* amorphous In-Zn mixed oxide with a molar In-to-Zn ratio of 1:2, Zn atom (neighbours O at 1.95, 1.96 and 1.98 Å; nearest metal Zn at 2.64 Å; 2.03 Å from the defect) at an O vacancy holding one H (charge 0; as H on metal; the missing O was bonded to 1 In and 3 Zn; nearest metals Zn at 2.0 Å, Zn at 2.3 Å, Zn at 2.3 Å, In at 2.4 Å and Zn at 2.7 Å): r²SCAN (remark: a learned potential made the glass; it may ionize in a larger cell; this form is never the stable one in HSE06) local s spin magnetization inside the PAW sphere 0.048 electrons, on-site p spin magnetisation within the PAW radius 0.049 electrons, d-projected spin population within the atomic PAW sphere 0.012 electrons
* amorphous Ga-Zn mixed oxide with a molar Ga-to-Zn ratio of 1:5, Ga atom (neighbours O at 1.88, 1.88 and 1.91 Å; H at 2.15 Å; nearest metal Zn at 2.86 Å; 1.57 Å from the defect) with the most spin in its sphere at an O vacancy holding one H (charge 0; as H on metal; the missing O was bonded to 1 Ga and 2 Zn; nearest metals Ga at 1.6 Å, Zn at 1.9 Å, Zn at 1.9 Å, Zn at 2.9 Å and Ga at 3.2 Å): r²SCAN (remark: a learned potential made the glass; it may ionize in a larger cell; this form is never the stable one in HSE06) local s spin magnetization inside the PAW sphere 0.089 electrons, on-site p spin magnetisation within the PAW radius 0.074 electrons, d-projected spin population within the atomic PAW sphere 0.005 electrons
* amorphous In-Ga-Zn-O (In:Ga:Zn = 1:3:6), O atom (neighbours Zn at 1.90 Å (which has 3 O), Zn at 1.93 Å (3 O), Zn at 1.99 Å (4 O), Zn at 2.08 Å (4 O); H at 2.29 Å; 1.85 Å from the defect) at an O vacancy with one H 4.0 Å away (charge 0; as H on metal; the missing O was bonded to 1 Ga and 3 Zn; the metals nearest to the vacant site are Zn at 1.6 Å, Zn at 1.7 Å, Zn at 1.8 Å, Zn at 3.5 Å and Zn at 3.5 Å): r²SCAN (remark: a learned potential made the glass; this form is never the stable one in HSE06) local s spin magnetization inside the PAW sphere 0.005 electrons, on-site p spin magnetisation within the PAW radius 0.105 electrons
* amorphous InGaZnO4 (cooled at 3 K/ps), Ga atom (neighbours O at 1.80 and 1.85 Å; H at 1.68 Å; nearest metal Zn at 2.77 Å; 1.66 Å from the defect) with the most spin in its sphere at an O vacancy holding one H (charge 0; as H on metal; the missing O was bonded to 2 In and 1 Ga; nearest metals Ga at 1.7 Å, In at 2.0 Å, In at 2.4 Å, Ga at 3.3 Å and Zn at 3.4 Å): HSE06 on r2SCAN geometries (remark: a learned potential made the glass; it may ionize in a larger cell; this form is never the stable one in HSE06) local s spin magnetization inside the PAW sphere 0.109 electrons, on-site p spin magnetisation within the PAW radius 0.109 electrons, d-projected spin population within the atomic PAW sphere 0.011 electrons